| formula | symmetry | case | theory | change in volume when sheared to 1.4% strain [%] | change in volume when sheared to 3.5% strain [%] | change in volume when sheared to 7% strain [%] | change in volume when sheared to 10.5% strain [%] | change in volume when sheared to 14% strain [%] | change in volume when sheared to 17.5% strain [%] |
|---|---|---|---|---|---|---|---|---|---|
| indium(III) arsenide | #216 | (111)[11-2] shear with a fixed superimposed hydrostatic pressure of 4 GPa, other stresses relaxed to their hydrostatic values, stress and strain in excess of the hydrostatic preload | r²SCAN | 0.0 | 0.0 | -0.1 | -0.4 | -0.6 | -1.0 |